DFT results

According to PET-MAD (a learned potential), a Σ3(112) twin boundary in molybdenum with sulfur replacing the host atom at the small-volume site in a 2-fold supercell has a segregation energy per defect of -0.778 eV, a γGB of 0.0737 J/m² and a grain-boundary free volume of 0.511 Å.
According to PET-MAD (a learned potential), a Ru (20-21) grain boundary with S at interstitial site 1 and O at interstitial site 2 has a segregation energy per defect of -1.42 eV, a γGB of -1.07 J/m² and a grain-boundary free volume of 0.920 Å.
At the r²SCAN level, the S-doped Cu Σ7(123) GB (interstitial positions 1 and 2 occupied) shows a segregation energy per defect of -1.18 eV, a grain-boundary free volume of 1.63 Å and a GB resistance-area product (RA) of 1.506 fΩ m².
According to PET-MAD (a learned potential, grain ang: 16, relaxed ang: 12), a Σ17(410) boundary in copper missing both its loosely packed atom and its tightly packed atom has a segregation energy per defect of -0.735 eV and a grain-boundary free volume of 0.447 Å.
According to PET-MAD (a learned potential), a (11-24) GB in Ru with C inserted in interstice 1 has a segregation energy per defect of -1.29 eV, a γGB of 1.05 J/m² and a grain-boundary free volume of 0.443 Å.
According to r²SCAN, the Cu Σ9(221) GB with two C interstitials (sites 1 and 3) and one substitutional C atom (large-volume site) has a segregation energy per defect of -1.01 eV, a γGB of -1.66 J/m² and a grain-boundary free volume of 1.20 Å.
According to LDA (Quantum ESPRESSO, on a learned potential's structure), a (11-23) grain boundary in Ru with O in hole 1 has a segregation energy per defect of -2.03 eV and a γGB of 0.916 J/m².
At the r²SCAN level, a Σ3(112) grain boundary in Cu with O in hole 3, in a 2-fold cell shows a segregation energy per defect of -0.872 eV, a γGB of 0.232 J/m², a grain-boundary free volume of 0.453 Å and a GB resistance-area product (RA) of 0.6248 fΩ m².